Zr4GaSi (I422) by DFT (PBEsol) => atomic volume 19.3 A^3/atom
Pd5Cd (P2/m) by PET-OMAD-S (machine-learned potential) => atomic volume 15.1 A^3/atom
CdMg3Se3Te (R3m) by DFT (r2SCAN) => atomic volume 28.6 A^3/atom
SrCaCdAsSb (Cmc2_1), +2% uniaxial strain along [100] by DFT (r2SCAN) => atomic volume 29.8 A^3/atom